- β-Si₃N₄(0001) with surface densities of 6.0 nm⁻² for NH₂ and 6.0 nm⁻² for NH, band of the antisymmetric deformation of CH3 bonded to C (mixed with the antisymmetric deformation of CH3 bonded to N; 12 modes per cell) at the reacting site after the step N-H* + Mo(NtBu)2(NMe2)2 → N-Mo(NtBu)2(NMe2)* + HNMe2, A_cell = 1.5 nm²: r²SCAN+rVV10 (remark: such values missed their lab check in r2SCAN+rVV10; the product may have lower forms) harmonic wavenumber of the band's lowest mode 1452 cm-1, harmonic wavenumber of the band's highest mode 1501 cm-1
- Ir in place of one Al atom 4.0 Å below the Al-terminated Al3Ta(110) surface: rev-vdW-DF2 height of Ir above the clean surface's top atoms -3.82 Å, displacement of Ir from the lattice site 0.15 Å, distance from Ir to the nearest Ta 2.66 Å, distance from Ir to the nearest Al 2.75 Å, Bader charge of Ir -2.41 e, largest displacement of a host atom 0.09 Å
- reaction Ru(dmbd)(CO)3* → Ru(dmbd)(CO)2* + CO* on Al-terminated RuAl(100) precovered with 4.3 C2H5 per nm², 1.61 nm² cell, dmbd: 2,3-dimethylbutadiene: harmonic transition-state theory on RPBE//rev-vdW-DF2 (remark: the saddle has no imaginary mode on a rigid slab; may be too fast, as any rise to the separated fragments isn't counted) log10 of the reaction probability per collision from the gas (300 °C, if the layer doesn't block it) -39.3
- a-In–Ga–Zn–O with cation ratio In:Ga:Zn = 3:2:1, O atom (neighbours Zn at 1.94 Å (which has 4 O), In at 2.09 Å (5 O), In at 2.10 Å (5 O)), no defects, quench #2, broadening = 1 eV, energy calibrated to expt. ZnO peak: r²SCAN with a full core hole (remark: such values missed their lab check; a learned potential made the glass) onset of the O K-edge absorption (where the cross-section reaches 0.25 Mb) 531.37 eV, centroid of the O K-edge absorption (over 528 to 548 eV) 538.21 eV, peak energy of the O K-edge absorption (1st of 4 peaks) 533.3 eV, peak energy of the O K-edge absorption (2nd of 4 peaks) 535.5 eV, peak energy of the O K-edge absorption (3rd of 4 peaks) 538.0 eV, peak energy of the O K-edge absorption (4th of 4 peaks) 544.6 eV
- aqueous cleavage of the Si-O bond of Si(OSi(OH)3)2(OH)-OSi(OH)3 (a cluster model of SiO2) by water (helped by H3PO4), explicit solvation by 3 further H2O, 1 mol dm⁻³ etchant, by an associative mechanism: ωB97M-V/SMD//B3LYP-D4 (remark: this method missed its lab check) electronic energy of the product complex relative to the separated reactants -44.4 kJ/mol
- amorphous In-Ga-Zn oxide (In:Ga:Zn = 2:1:1), Zn atom (bonded to 4 O; 3.01 Å from the defect) at interstitial H (charge -1; as H on metal; nearest metals In at 1.8 Å, In at 1.9 Å, Zn at 2.7 Å, Zn at 3.0 Å and In at 3.2 Å): DFT-r2SCAN (remark: not checked against measurements; a learned potential made the glass; usually not the lowest form at this charge; without the cell's charged background, about 0.2 eV higher per unit of positive charge; with the core hole its sign may differ) initial-state Zn 1s binding-energy shift (relative to its element's mean in the defect-free film) 0.23 eV, initial-state Zn 1s binding-energy shift (relative to the same atom without the defect) 0.07 eV
- Mn-for-Al substitution at the Σ11 (113) symmetric [1-10] tilt GB in Al₃Sc (L1_2), one impurity atom per 1.11 nm²: DFT-PBEsol (remark: not checked against measurements) segregation energy from a substitutional site in bulk Al3Sc (negative if bound) (most stable site) 0.06 eV
- F-terminated amorphous Al₂O₃ (7.2 F nm⁻²), Cl atom (bonded to Si; one of 2 alike) of intact adsorbed SiHCl3, at a coverage of 0.90/nm²: HSE06 ΔSCF on r²SCAN+rVV10 geometries (remark: not checked against measurements; one small patch, and a learned potential made the glass; the surface is metastable, as it has a lower form; at best metastable, as a reacted form is lower) core-level Cl 2p3/2 binding-energy shift (relative to Cl bonded to Si in gaseous SiHCl3) -0.04 eV
- bare m-ZrO₂(001) surface, ordered monolayer of the phosphonic acid C10H6F17O3P (R-PO(OH)2 → RPO3H* + H*, R = 1H,1H,2H,2H-perfluorodecyl, H* on a surface anion), 1.86 molecules/nm², 1 per cell: rev-vdW-DF2 (remark: this kind of calculation missed its lab check; such tilts were far too large; protons moved, so the layer isn't quite the equation's product; includes a rearrangement of the surface; the reference surface relaxed to a lower form) tilt of the tails from the surface normal 63 degrees
- diamond(100)-(2×1), with one H on each dimer atom, after adsorbing 7.9 O per nm², removal of one surface atom as CO(g), A = 1.01 nm² per surface cell: rev-vdW-DF2//r²SCAN+rVV10 (remark: not checked against measurements; an upper bound) removal energy (at the easiest site found, with any ligands taken from the surface) 4.54 eV
- homogeneous gas-phase protolytic reaction between TaI₅ and HBr producing TaBrI₄ and HI: r²SCAN-D4//ωB97X-D3(BJ) (remark: the same calculation in ωB97M-V missed its lab check on transition metals' reaction enthalpies) reaction enthalpy at 298 K -16.0 kJ/mol
- T-phase (P4mm) PbZr₀.₅Ti₀.₅O₃ (001) layer between two grounded V (001) contacts, 16 cation planes thick, ending in (Zr,Ti)O2 below and PbO above, ordered alloy, bcc V strained to fit the film, single domain, polarized toward the top interface, planes counted from the interface that the polarization points away from: r²SCAN+rVV10 (remark: not checked against measurements; the electrode is strained by up to 5.3%) density of states at the Fermi level in cation plane 7 8.3e-06 per eV per cation, density of states at the Fermi level in cation plane 8 4.9e-06 per eV per cation, density of states at the Fermi level in cation plane 9 2.5e-06 per eV per cation, density of states at the Fermi level in cation plane 10 3.9e-05 per eV per cation, density of states at the Fermi level in cation plane 11 3.6e-05 per eV per cation, density of states at the Fermi level in cation plane 12 0.00046 per eV per cation
- wurtzite GaN (space group P63mc), Zn on Ga's site next to a vacancy of Ga, charge -1, spin 3/2, about C1 symmetry, nucleus: Ga with 4 N at 1.90 to 1.96 Å, 1.9 Å from the atom with the most spin: PBEsol on HSE06 geometries quadrupole coupling eQVzz/h of ⁶⁹Ga -12.4 MHz, net spin on the atom (in its Voronoi cell) 0.001 electrons
- interstitial chlorine in amorphous gallium zinc oxide (Ga:Zn = 5:1), site mean, EF set to the CBM, μ = ½E(Cl₂): DFT-HSE06 (remark: a learned potential made the glass; not checked against measurements) formation energy (charge -1) -1.13 eV
- formation of SiH₃SiH₂SiH₂* and H* from Si₃H₈* on the Co/Si-terminated CoSi(100) slab with CO preadsorbed at a surface density of 3.4 nm⁻², lateral cell area: 1.17 nm²: r²SCAN+rVV10//rev-vdW-DF2 (remark: the same calculation in rev-vdW-DF2 missed its lab check on clean surfaces' barriers; it may split as it lands; the slab's lower magnetic state isn't used) activation barrier from the adsorbed reactant 0.21 eV
- gallium zinc oxide (amorphous, 1 Ga per 1 Zn), O atom (neighbours Ga at 1.83 Å (which has 4 O), Ga at 1.88 Å (4 O), Zn at 1.97 Å (5 O)), defect-free, melt-quenched sample 7: DFT-r2SCAN (remark: not checked against measurements; a learned potential made the glass) initial-state O 1s binding-energy shift (relative to its element's mean in the defect-free film) 0.19 eV
- interstitial H near the interface of SiO2 on the polar faces of 4H-SiC, 4.1 Å into the amorphous SiO2 from interface 2, the C face, (000-1), of 4H-SiC against SiO2, bonded to 1 O at charge +1, bonded to 1 Si at charge -1, Fermi level at the VBM of 4H-SiC, against H2 molecules: DFT-HSE06 (remark: one site in one model; its depth differs with its charge; not checked against measurements) formation energy (charge +1) -1.47 eV
- clean (110) facet of NiAl, ordered monolayer of the alkyne C6H10 (R-C≡CH → RCC* + ½ H2, R = butyl), 3.46 molecules/nm², 2 per cell: rev-vdW-DF2 number of gauche bonds in the tails 0 per cell, mean number of bonds to the surface 5 per molecule, mean bond length from the molecule's C to the surface's Ni 2.01 Å, mean bond length from the molecule's C to the surface's Al 2.25 Å
- ZrSiO4 (space group I41/amd), F on O's site next to a vacancy of Zr, charge 0, spin 1/2, about C1 symmetry: PBEsol on HSE06 geometries (remark: this charge is never the stable one) net spin on all the F atoms 0.00 electrons, net spin on all the O atoms 1.02 electrons, net spin on all the Si atoms -0.01 electrons, net spin on all the Zr atoms -0.01 electrons
- reaction Ru(CH2CHCHCH2)(PhEt)* → Ru(CH2CHCHCH)(PhEt)* + H* on Ru(0001) precovered with 7.5 CO per nm², 1.59 nm² cell, PhEt: ethylbenzene: optB88-vdW//rev-vdW-DF2 (remark: the same calculation in rev-vdW-DF2 missed its lab check on clean surfaces' barriers; an adsorbate's ring lies on the surface, and has nearly left its metal; an adsorbed state may be short-lived) activation barrier from the adsorbed reactant 0.56 eV
- one rhenium atom on free-standing monolayer 1H-WSe₂ with oxygen in place of one selenium of the upper face, landing site when arriving from above: r²SCAN+rVV10 Bader charge of Re 0.46 e, Hirshfeld moment of Re 0.66 μB, net spin moment 1 μB, shortest Re-O distance 2.15 Å, shortest Re-W distance 2.33 Å, shortest Re-Se distance 2.36 Å
- m-HfO₂, Sn_Hf–Al_Hf pair, charge 0, spin 1/2, about C1 symmetry, nucleus: O with 3 Hf at 2.03 to 2.16 Å, 2.92 Å from the atom with the most spin: DFT-HSE06 (remark: a lower, rearranged state exists) net p spin on the atom (in its PAW sphere) 0.023 electrons
- bare 4H-SiC(11-20), In atom (in CH3In; bonded to C, and to C and Si of the surface) of reacted InMe3 (split into CH3In (on C and Si), CH3 (on Si) and CH3 (on C)), coverage 0.93 per nm²: HSE06 ΔSCF on r²SCAN+rVV10 geometries (remark: not checked against measurements; other products may be lower) core-level In 3d5/2 binding-energy shift (relative to In bonded to 3 C in gaseous InMe3) -1.00 eV
- a-In–Ga–Zn–O with cation ratio In:Ga:Zn = 4:1:1, H atom (neighbours Ga at 1.59 Å (which has 3 O), In at 2.40 Å (5 O); nearest O at 2.50 and 2.75 Å) at an O vacancy holding one H (charge +1; as H on metal; the missing O was bonded to 2 In and 1 Ga; nearest metals Ga at 1.7 Å, In at 2.4 Å, In at 2.6 Å, In at 3.3 Å and In at 3.6 Å): HSE06 on r²SCAN geometries (remark: such values missed their lab check, which had only other elements; a learned potential made the glass) quadrupole coupling C_Q of ²H 0.068 MHz, field-gradient asymmetry η 0.16
- MnCl₂(10-14), reaction Mn* + THF(g) → Mn(THF)* at a top Mn atom (originally bonded to 5 Cl), A = 1.58 nm² per surface cell: r²SCAN+rVV10 (remark: not checked against measurements) reaction energy of the ligand's uptake -1.05 eV
- Si2N2O (space group Cmc21), Mn on Si's site, charge -2, spin 5/2, about C1 symmetry, nucleus: Si with 3 N at 1.64 to 1.75 Å and 1 O at 1.65 Å, 3.01 Å from the atom with the most spin, mean of 2 alike: PBEsol on HSE06 geometries net spin on the atom (in its Voronoi cell) 0.018 electrons
- anatase TiO2 (space group I41/amd), Mn on Ti's site, net spin 2 μB at charge +1 and 3 μB at charge 0: HISS + one-dimensional multiphonon theory with HSE06 coupling (remark: the same atoms are lower as another defect; the spin is unsure; may be a broken-symmetry spin state; other routes probably dominate; such values missed their lab check badly, and real capture can be far faster) direct multiphonon capture cross-section at 300 K (electron capture at charge +1) 1.9e-21 cm²
- unsupported (110) slab of rutile GeO₂ (space group P42/mnm) containing 6 cation layers, 2×1 cell, bare faces, 2 scandium in place of germanium and 1 oxygen vacancy per 36 Å² cell, dopants in the middle layers: PBEsol on r²SCAN+rVV10 geometries (remark: not checked against measurements) solution energy (taking up bixbyite Sc2O3 and giving off rutile GeO2) 1.438 eV per Sc, magnitude of the change on doping in the vacuum-level step 0.66 eV
- wurtzite AlN, Os_Al, charge +2, spin 1/2, about Cs symmetry, nucleus: Al with 4 N at 1.85 to 1.97 Å, 3.15 Å from the atom with the most spin, mean of 2 alike: DFT-HSE06 quadrupole coupling eQVzz/h of ²⁷Al 9.59 MHz, field-gradient asymmetry η 0.33, net spin on the atom (in its Voronoi cell) 0.008 electrons, net s spin on the atom (in its PAW sphere) 0.002 electrons, net p spin on the atom (in its PAW sphere) 0.004 electrons, net d spin on the atom (in its PAW sphere) 0.002 electrons
- clean Mo(110) surface, band of the symmetric C-H stretch of CH3 bonded to Pt (one mode per cell) at the reacting site after the step Pt(MeCp)Me3 → Pt(MeCp)Me2* + Me*, A_cell = 1.1 nm²: rev-vdW-DF2 (remark: not checked against measurements; other bonds also changed, which the equation doesn't show; the product may have lower forms) infrared intensity (per cell, field normal to the surface) 21 km/mol
- HfZrO₄ (space group Pc), V_O–Y_Zr pair, O site, 1 Hf + 2 Zr neighbours at a mean 2.11 Å, net moment 1 μB at charge -2 and 0 μB at charge -3: DD-r²SCAN (remark: one charge is never the lowest (negative U); the pair isn't bound at some charges; the host also self-traps holes; such values missed their lab check) vertical emission energy if radiative (hole capture at charge -3) 4.76 eV
- reaction SiH2Cl2* → SiH2Cl* + Cl* on Si-terminated IrSi(011) (axes b < a < c) precovered with 4.4 PF3 per nm², lateral cell area: 1.57 nm²: r²SCAN+rVV10//rev-vdW-DF2 (remark: the same calculation in rev-vdW-DF2 missed its lab check on clean surfaces' barriers; the clean surface's value is doubtful; it binds differently on the clean surface) energy of the transition state less that on the clean surface, both relative to the gas 0.79 eV